First-principles data

DFT-r2SCAN run on Ni4Ga3Al (P4/mmm) finished: absorptive part ε_2 of the interband dielectric function averaged from 800 to 2500 nm = 3.2
DFT-r2SCAN run on La3Ir3Si7 (Amm2) finished: PDOS(E_F) of lanthanum 5d orbitals per eV per atom of La = 0.46, PDOS(E_F) of lanthanum 4f orbitals per eV per atom of La = 0.090, PDOS(E_F) of iridium 5d orbitals per eV per atom of Ir = 0.36, PDOS(E_F) of silicon 3p orbitals per eV per atom of Si = 0.25